Simulation summary

Task: estimate the r2SCAN+rVV10 on rev-vdW-DF2 geometries result for an ordered monolayer of the silanetriol C11H26O3Si (O-H* + R-Si(OH)3 → O-Si(OH)2R* + H2O, R = undecyl) on (101) surface of α-cristobalite SiO2 with a single-silanol density of 4.9 nm⁻² (molecules packed at 2.45 per nm², 1 to a cell) (remark: not checked against measurements; the silanes aren't cross-linked).
Answer: SAM formation energy per molecule vs the unfunctionalized surface and gas-phase precursor (negative if exothermic) -1.51 eV

Q: What does rev-vdW-DF2 give for an ordered monolayer of the carboxylic acid C9H18O2 (R-COOH → RCOO* + H*, R = octyl, H* on a surface anion) on anatase-type TiO2 with a clean exposed (101) plane (molecules packed at 2.58 per nm², 1 to a cell) (remark: not checked against measurements)?
A: The SAM formation energy per molecule vs the unfunctionalized surface and gas-phase precursor (negative if exothermic) is -1.83 eV and the ΔE_rxn per unit area (vs uncoated surface + gas, negative if exothermic) is -4.7 eV/nm².

Q: What does BEEF-vdW on rev-vdW-DF2 geometries give for an ordered monolayer of the phosphonic acid C12H27O3P (R-PO(OH)2 → RPO3H* + ½ H2, R = dodecyl) on pristine Mo(110) (molecules packed at 4.09 per nm², 2 to a cell) (remark: not checked against measurements)?
A: The SAM formation energy per molecule vs the unfunctionalized surface and gas-phase precursor (negative if exothermic) is -3.00 eV and the work function of the surface without the monolayer is 4.80 eV.

Task: estimate the rev-vdW-DF2 result for an ordered monolayer of the amine C12H27N (R-NH2 → RNH2*, R = dodecyl) on pristine m-ZrO2(-111) (molecules packed at 2.25 per nm², 1 to a cell) (remark: not checked against measurements).
Answer: SAM formation energy per molecule vs the unfunctionalized surface and gas-phase precursor (negative if exothermic) -2.21 eV and ΔE_rxn per unit area (vs uncoated surface + gas, negative if exothermic) -5.0 eV/nm²

Q: What does rev-vdW-DF2 give for an ordered monolayer of the phosphonic acid C10H6F17O3P (R-PO(OH)2 → RPO3* + H2, R = 1H,1H,2H,2H-perfluorodecyl) on pristine W(110) (molecules packed at 2.36 per nm², 1 to a cell) (remark: not checked against measurements)?
A: The SAM formation energy per molecule vs the unfunctionalized surface and gas-phase precursor (negative if exothermic) is -3.88 eV, the ΔE_rxn per unit area (vs uncoated surface + gas, negative if exothermic) is -9.1 eV/nm² and the work function of the surface without the monolayer is 5.05 eV.

Task: estimate the optB88-vdW on rev-vdW-DF2 geometries result for an ordered monolayer of the thiol C18H38S (R-SH → RS* + ½ H2, R = octadecyl) on pristine Rh(111) (molecules packed at 5.36 per nm², 1 to a cell) (remark: not checked against measurements).
Answer: SAM formation energy per molecule vs the unfunctionalized surface and gas-phase precursor (negative if exothermic) -3.78 eV

Task: estimate the BEEF-vdW on rev-vdW-DF2 geometries result for an ordered monolayer of the carboxylic acid C19H38O2 (R-COOH → RCOO* + ½ H2, R = octadecyl) on pristine Ag(111) (molecules packed at 4.63 per nm², 1 to a cell) (remark: not checked against measurements).
Answer: SAM formation energy per molecule vs the unfunctionalized surface and gas-phase precursor (negative if exothermic) -1.14 eV and work function of the surface without the monolayer 4.64 eV

Task: estimate the rev-vdW-DF2 result for an ordered monolayer of the thiol C12H26S (R-SH → RS* + ½ H2, R = dodecyl) on pristine Ir(111) (molecules packed at 4.49 per nm², 2 to a cell) (remark: not checked against measurements; a thicker slab probably binds a little more strongly).
Answer: SAM formation energy per molecule vs the unfunctionalized surface and gas-phase precursor (negative if exothermic) -2.70 eV and ΔE_rxn per unit area (vs uncoated surface + gas, negative if exothermic) -12.1 eV/nm²

Task: estimate the r2SCAN+rVV10 on rev-vdW-DF2 geometries result for an ordered monolayer of the phosphonic acid C11H25O3P (R-PO(OH)2 → RPO3H* + ½ H2, R = undecyl) on pristine Cu(111) (molecules packed at 5.21 per nm², 2 to a cell) (remark: not checked against measurements).
Answer: SAM formation energy per molecule vs the unfunctionalized surface and gas-phase precursor (negative if exothermic) -2.49 eV and work function of the surface without the monolayer 4.95 eV

Q: What does r2SCAN+rVV10 on rev-vdW-DF2 geometries give for an ordered monolayer of the thiol C18H38S (R-SH → RS* + ½ H2, R = octadecyl) on bare Au(111) (4.58 molecules per nm², 1 per cell) (remark: not checked against measurements; without the metal adatoms that real thiolates bind; without the herringbone reconstruction)?
A: The SAM formation energy per molecule vs the unfunctionalized surface and gas-phase precursor (negative if exothermic) is -2.11 eV.

Q: What does optB88-vdW on rev-vdW-DF2 geometries give for an ordered monolayer of the phosphonic acid C12H11O3P (R-PO(OH)2 → RPO3H* + H*, R = biphenyl-4-yl, H* on a surface anion) on pristine (111) face of Cu2O (molecules packed at 4.84 per nm², 3 to a cell) (remark: not checked against measurements; a non-stoichiometric surface may be more stable; not every molecule is bonded to the surface; protons moved, so the layer isn't quite the equation's product; includes a rearrangement of the surface)?
A: The SAM formation energy per molecule vs the unfunctionalized surface and gas-phase precursor (negative if exothermic) is -2.97 eV.

Q: What does BEEF-vdW on rev-vdW-DF2 geometries give for an ordered monolayer of the thiol C8H18S (R-SH → RS* + H*, R = octyl, H* on a surface anion) on bare α-Al2O3(0001) (5.11 molecules per nm², 1 per cell) (remark: not checked against measurements)?
A: The SAM formation energy per molecule vs the unfunctionalized surface and gas-phase precursor (negative if exothermic) is -1.61 eV.

Task: estimate the r2SCAN+rVV10 on rev-vdW-DF2 geometries result for an ordered monolayer of the carboxylic acid C9H18O2 (R-COOH → RCOO* + H*, R = octyl, H* on a surface anion) on pristine m-WO3(001) (molecules packed at 3.69 per nm², 2 to a cell) (remark: not checked against measurements; protons moved, so the layer isn't quite the equation's product).
Answer: SAM formation energy per molecule vs the unfunctionalized surface and gas-phase precursor (negative if exothermic) -1.97 eV

Q: What does rev-vdW-DF2 give for an ordered monolayer of the silanetriol C6H8O3Si (O-H* + R-Si(OH)3 → O-Si(OH)2R* + H2O, R = phenyl) on (0001) surface of β-Si3N4 with OH and NH coverages of 6.0 and 6.0 nm⁻² (molecules packed at 4 per nm², 2 to a cell) (remark: not checked against measurements; the silanes aren't cross-linked)?
A: The SAM formation energy per molecule vs the unfunctionalized surface and gas-phase precursor (negative if exothermic) is -0.77 eV and the ΔE_rxn per unit area (vs uncoated surface + gas, negative if exothermic) is -3.1 eV/nm².

Task: estimate the BEEF-vdW on rev-vdW-DF2 geometries result for an ordered monolayer of the thiol C6H6S (R-SH → RS* + ½ H2, R = phenyl) on pristine Ta(110) (molecules packed at 3.72 per nm², 2 to a cell) (remark: not checked against measurements; a packing with broken molecules is lower, so the layer may not last).
Answer: SAM formation energy per molecule vs the unfunctionalized surface and gas-phase precursor (negative if exothermic) -2.57 eV

Q: What does optB88-vdW on rev-vdW-DF2 geometries give for an ordered monolayer of the phosphonic acid C4H11O3P (R-PO(OH)2 → RPO3H* + ½ H2, R = butyl) on bare Co(0001) (3.17 molecules per nm², 1 per cell) (remark: not checked against measurements)?
A: The SAM formation energy per molecule vs the unfunctionalized surface and gas-phase precursor (negative if exothermic) is -2.15 eV.